Calculated properties

(01-12) GaF3 at the fivefold site, reaction Ga* + 3 F* + 2 NH3(g) → Ga vacancy + GaF(NH2)2(g) + 2 HF(g) at a top Ga atom (originally bonded to 5 F), in-plane supercell area: 2.01 nm2
functional: rev-vdW-DF2//r²SCAN+rVV10
remark: r2SCAN+rVV10 missed its lab check on which materials etch
overall ΔE per removed atom: 4.42 eV

β-ZrF4(100), reaction Zr* + 4 F* + 4 Htfac(g) → Zr vacancy + Zr(tfac)4(g) + 4 HF(g) (tfac = trifluoroacetylacetonate) at a top Zr atom (originally bonded to 6 F), 1.54 nm² cell
functional: RPBE//r²SCAN+rVV10
remark: r2SCAN+rVV10 missed its lab check on which materials etch
overall ΔE per removed atom: 2.39 eV

β-ZrF4(100) slab with one ZrF4 unit added, reaction Zr* + 4 F* + 3 Hacnac(g) → ZrF(acnac)3(g) + 3 HF(g) (acnac = 4-iminopent-2-en-2-olate) at the added Zr atom (originally bonded to 6 F), in-plane supercell area: 1.54 nm2
functional: HSE06-D3(BJ)//r²SCAN+rVV10
remark: r2SCAN+rVV10 missed its lab check on which materials etch
overall ΔE per removed atom: 2.04 eV

alpha-AlF3 (01-12) slab with one surplus AlF3 formula unit on the surface, reaction Al* + 3 F* + H2O(g) → AlF2(OH)(g) + HF(g) at the added Al atom (originally bonded to 5 F), in-plane supercell area: 1.92 nm2
functional: r²SCAN+rVV10
remark: this method missed its lab check on which materials etch
overall ΔE per removed atom: 3.96 eV